compound; symmetry; case; theory; remark; formation energy [eV]
In4AlP4Sb; Imm2; neutral Li interstitial, 30-atom cell, from the pure elements; TM; doubtful: it includes the strain energy of another functional's geometry; 0.05
monoclinic CaCu₆Al₆; C2/m; neutral aluminum vacancy defect (site 3 of 3), supercell size: 26 atoms, reference: pure elements; HSE06; doubtful: it includes the strain energy of another functional's geometry; 1.87
monoclinic bismuth triselenide (Bi₂Se₃); P2₁/m; neutral bismuth vacancy defect (site 1 of 2), Se-rich limit, 40-atom supercell; PBEsol; doubtful; 1.30
trigonal TiPt₃Si₆; P3m1; neutral interstitial platinum, supercell size: 30 atoms, reference: pure elements; LDA; doubtful: it includes the strain energy of another functional's geometry; -0.73
Cs2Tl3Br5; C2/m; neutral Tl vacancy (6-fold site), 30-atom cell, from the pure elements; r2SCAN+D3(BJ)-ATM; -; 2.43
ScSb5Se3Te6; P1; neutral Te vacancy (site 1 of 6), 30-atom cell, from the pure elements; mBEEF; doubtful: it includes the strain energy of another functional's geometry; 1.46
Cd2HgSe3; P21; neutral Cd-on-Hg antisite, 24-atom cell, from the pure elements; PBEsol; -; -0.74
triclinic AgGaBr₂I₂; P1; neutral silver vacancy defect, supercell size: 30 atoms, reference: pure elements; LDA; doubtful; 0.72
tetragonal ZrInAl₂; I4̄m2; neutral aluminum vacancy defect (site 1 of 2), supercell size: 36 atoms, reference: pure elements; r²SCAN; -; 2.15
tetragonal CaPd₂Ag₄; I4/mmm; neutral interstitial silver, supercell size: 28 atoms, reference: pure elements; PBEsol; -; 2.70
orthorhombic YCuSi; Pmmm; neutral copper vacancy defect, supercell size: 24 atoms, reference: pure elements; PET-OMAD-S (machine-learned potential); -; 1.23
CaAgAl6; P4/mmm; neutral Al-on-Ca antisite, 32-atom cell, from the pure elements; r²SCAN; -; 2.89